At the optB88-vdW+U level, I substituting for Se in Mn2SSe in R-3m (1 in 7) (remark: doubtful) shows a net spin moment of the cell of 0.014 μB and a largest spin moment on one atom of 4.457 μB.
According to rSCAN, an In_{Ge} center in LiGeTaO₅ in C2/c, monoclinic (1-in-4 replacement) has a net spin moment of the cell of 1 μB and a largest spin moment on one atom of 0.159 μB.
According to r²SCAN+rVV10, an In_{Zn} center in ZnBeSe₂ in I4̄2d, tetragonal (1-in-8 replacement) (remark: doubtful) has a net spin moment of the cell of 0.111 μB and a largest spin moment on one atom of 0.031 μB.
At the mBJ level, a N_{C} center (site 4 of 5) in TiSi₄C₅ in R3m, rhombohedral (20% N doping) (remark: doubtful) shows a net spin moment of the cell of 0.262 μB and a largest spin moment on one atom of 0.150 μB.
According to DFT (PBE), a P_{O} center in BiNbLi₂O₆ in R3̄, rhombohedral (16.7% P doping) has a net spin moment of the cell of 1 μB and a largest spin moment on one atom of 0.325 μB.
According to DFT (PBE), a P_{O} center in delafossite CuLaO₂ in R3̄m, rhombohedral (1-in-16 replacement) has a net spin moment of the cell of 1 μB and a largest spin moment on one atom of 0.189 μB.
At the PBE+D3(BJ) level, a neutral V_{Se} center (next to 3 Hf) in ordered Hf₀.₅Zr₀.₅Se₂ in P3̄m1, trigonal (calculated in a cell of 24 atoms) (remark: doubtful: the moment doesn't fit the electron count, so bands are partly filled on this k-mesh) shows a net spin moment of the cell of 1.147 μB and a largest spin moment on one atom of 0.134 μB.
According to hybrid DFT (HSE06), Be substituting for Al (site 2 of 2) in Ga4Al2SbAs5 in P3m1 (25% Be) (remark: doubtful) has a net spin moment of the cell of 0.500 μB and a largest spin moment on one atom of 0.095 μB.
At the WC level, a neutral O vacancy (site 3 of 5) in K2TaNbO6 in Amm2 (30-atom cell) (remark: doubtful) shows a net spin moment of the cell of 0.001 μB.
At the DFT (r2SCAN) level, a Nb_{W} center in tetragonal tungstia in P4/ncc, tetragonal (1-in-8 replacement) (remark: doubtful: the moment doesn't fit the electron count, so bands are partly filled on this k-mesh) shows a net spin moment of the cell of 0.693 μB and a largest spin moment on one atom of 0.079 μB.
According to DFT (r2SCAN), a neutral V_{In} center (site 2 of 3) in ordered In₀.₅Al₀.₅As in P1, triclinic (calculated in a cell of 24 atoms) (remark: doubtful) has a net spin moment of the cell of 0.497 μB and a largest spin moment on one atom of 0.130 μB.
According to DFT (r2SCAN), a Ti_{Sc} center (site 2 of 2) in InSc₂YN₄ in I4̄m2, tetragonal (25% Ti doping) (remark: doubtful) has a net spin moment of the cell of 0.299 μB and a largest spin moment on one atom of 0.176 μB.
According to vdW-DF-cx, a Se_{As} center (site 4 of 4) in Al₃In₂As₄Sb in Cm, monoclinic (1-in-12 replacement) (remark: doubtful) has a net spin moment of the cell of 0.101 μB and a largest spin moment on one atom of 0.020 μB.
At the DFT (PBE) level, a neutral V_{S} center (site 3 of 3) in Sn₃TiS₇Te in R3m, rhombohedral (calculated in a cell of 24 atoms) (remark: doubtful) shows a net spin moment of the cell of 0.284 μB and a largest spin moment on one atom of 0.062 μB.
At the DFT (PBEsol) level, a Si_{B} center in a sheet of boron antimonide (1-in-16 replacement) shows a net spin moment of the cell of 1 μB and a largest spin moment on one atom of 0.109 μB.
According to r²SCAN+rVV10, a Cd_{Li} center in lithium chloride in Immm, orthorhombic (biaxial ε∥ = +1.5% on (110), doping level 1/27) has a net spin moment of the cell of 1 μB and a largest spin moment on one atom of 0.333 μB.
According to SCAN, a neutral Fᵢ center in B1 magnesium monoxide (calculated in a cell of 32 atoms) has a net spin moment of the cell of 1 μB and a largest spin moment on one atom of 0.626 μB.
According to DFT (PBEsol), In substituting for Mg in CsMgF3 in Pm-3m (12.5% In) has a net spin moment of the cell of 1 μB and a largest spin moment on one atom of 0.330 μB.
According to DFT (PBE), an As_{O} center (5-fold site) in BST 50/50 in I4mm, tetragonal (4.17% As doping) has a net spin moment of the cell of 1 μB and a largest spin moment on one atom of 0.323 μB.
At the mBJ level, a Fe_{Al} center in ordered Sc₀.₅Al₀.₅N in Cm, monoclinic (+1.5% biaxial strain in the (101̄0) plane (cubic {211}), 1 in 9 substituted) shows a net spin moment of the cell of 5 μB and a largest spin moment on one atom of 3.842 μB.
According to DFT (LDA), a neutral V_{P} center (next to 3 Al and 1 Ga) in AlGa₂P₃ in P3m1, trigonal (calculated in a cell of 24 atoms) (remark: doubtful: the moment doesn't fit the electron count, so bands are partly filled on this k-mesh) has a net spin moment of the cell of 0.686 μB and a largest spin moment on one atom of 0.128 μB.
At the rVV10 level, a Cl_{Te} center (site 5 of 7) in Mo₃WSeTe₇ in P3m1, trigonal (1-in-28 replacement) (remark: doubtful) shows a net spin moment of the cell of 0.109 μB and a largest spin moment on one atom of 0.016 μB.
At the DFT (PBE) level, a neutral V_{Sn} center in zinc tin diarsenide in P3m1, trigonal (calculated in a cell of 36 atoms) (remark: doubtful: the moment doesn't fit the electron count, so bands are partly filled on this k-mesh) shows a net spin moment of the cell of 0.649 μB and a largest spin moment on one atom of 0.220 μB.
At the mBJ level, a neutral Hᵢ center in NaH₆TeO₆F in R3, rhombohedral (calculated in a cell of 30 atoms) shows a net spin moment of the cell of 1 μB and a largest spin moment on one atom of 0.218 μB.
At the DFT (PBEsol) level, a Cd_{Sc} center in ordered In₀.₅Sc₀.₅N in P3m1, trigonal (biaxial ε∥ = -1% on (0001), doping level 1/9) shows a net spin moment of the cell of 0.999 μB and a largest spin moment on one atom of 0.223 μB.
According to DFT (PBEsol), a neutral Sᵢ center in α-manganous sulfate (calculated in a cell of 36 atoms) has a net spin moment of the cell of 30 μB and a largest spin moment on one atom of 4.429 μB.
According to DFT (PBE), a Ga_{Cd} center in α-anhydrous cadmium sulfate (1-in-4 replacement) (remark: doubtful) has a net spin moment of the cell of 0.333 μB and a largest spin moment on one atom of 0.155 μB.
According to DFT (PBE), Te substituting for Cl in rock-salt CsCl in Fm-3m (1 in 16) has a net spin moment of the cell of 1 μB.
At the revPBE+D3 level, a Cu_{Pb} center in a sheet of Sn₃PbO₄ (1-in-4 replacement) (remark: doubtful) shows a net spin moment of the cell of 1 μB.
At the LDA+U level, a Cu_{Mn} center in H₂MnO₂ in C2/m, monoclinic (1-in-6 replacement) shows a net spin moment of the cell of 4 μB and a largest spin moment on one atom of 4.586 μB.
At the DFT (r2SCAN) level, O substituting for N in zinc-blende GaN in F-43m (1 in 16) (remark: doubtful) shows a net spin moment of the cell of 0.375 μB and a largest spin moment on one atom of 0.012 μB.
At the DFT (PBE) level, a neutral B vacancy in YScB2O6 in R-3 (40-atom cell) shows a net spin moment of the cell of 3 μB and a largest spin moment on one atom of 0.361 μB.